According to r2SCAN-D4/SMD//B3LYP-D4 with 12 explicit outer waters, the aqueous equilibrium [Fe(CN)5(H2O)]³⁻ + CN⁻ ⇌ [Fe(CN)6]⁴⁻ + H2O (ligand, in any protonation state: cyanide) (remark: the same calculation in ωB97M-V/SMD missed its lab check; the method's mean absolute error on like measurements is 1.9 log units; a species may have a lower form) has a log10 of the stability constant at 25 °C of 10.2. According to ωB97M-V/SMD//B3LYP-D4 with 12 explicit outer waters plus a DLPNO-CCSD(T) correction found without them, the reaction of [Hg(H2O)6]²⁺ with C2H7NO in water to give [Hg(C2H7NO)(H2O)3]²⁺ and 3 H2O (ligand, in any protonation state: ethanolamine) (remark: the same calculation in ωB97M-V/SMD missed its lab check; the method's mean absolute error on like measurements is 2.3 log units) has a log10 of the stability constant at 25 °C of 11.4.